Computed values

trigonal Rh₂Ru (space group P3̄m1, trigonal), (112̄0) surface plane, 6.7-Å-thick slab / MS-PBEl / calculated energy band gap 0.0 eV
orthorhombic CuGaO₄Si (space group I2₁2₁2₁, orthorhombic), substitutional antimony on the silicon site (Sb_Si), 1-in-4 replacement / rev-vdW-DF2 / total spin magnetic moment of the cell 1 μ_B / max. atomic spin moment ms 0.349 μ_B
tetragonal NdNi₂Sb₂ (space group P4/nmm, tetragonal) / HSE / calculated energy band gap 0.0 eV
tetragonal CoO₆PtSr₂ (space group I4/m, tetragonal) / MACE-MPA-0 (machine-learned potential) (remark: doubtful: it relaxed to a cell whose proportions differ from the given one's by over 8%) / K0 111 GPa
hexagonal Ca₅Pb₃ (space group P6₃/mcm, hexagonal), (101̄1) surface plane, 13.0-Å-thick slab / HSE12s / electron work function 2.8 eV
TiIr (space group Cmcm), (010) surface, 4.1 Å film / r²SCAN / electron work function 4.4 eV
tetragonal Ga₂NiRhSr (space group I4̄m2, tetragonal), neutral interstitial carbon atom (Cᵢ), 25-atom host supercell / r²SCAN / maximum host-atom displacement Δr_max 0.362 Å
SnGe6Si (space group Cm) / r²SCAN / unit-cell edge length a 7.055 Å / unit-cell parameter b 4.069 Å / c-axis length 26.75 Å
tetragonal Al₂GeSe (space group I4̄2d, tetragonal), (110) surface plane, 8.1-Å-thick slab / r2SCAN+rVV10 (remark: doubtful: it includes the strain energy of another functional's geometry) / surface energy σ 0.8 J/m^2
monoclinic cobalt digermanide (space group C2/m, monoclinic), (100) surface plane, 14.4-Å-thick slab / SOGGA / D(E) averaged from about 0.2 eV below to about 0.2 eV above EF 0.499 states/eV per atom
hexagonal Ga₂VZr₆ (space group P6̄2m, hexagonal), (101̄0) surface plane, 6.5-Å-thick slab / GGA-PBEsol / D(E) averaged from about 0.2 eV below to about 0.2 eV above EF 1.543 states/eV per atom
cubic ordered Nb₃Al₀.₅Ga₀.₅ (space group Pm3̄, cubic) / LDA / volume per atom 17 Å^3/atom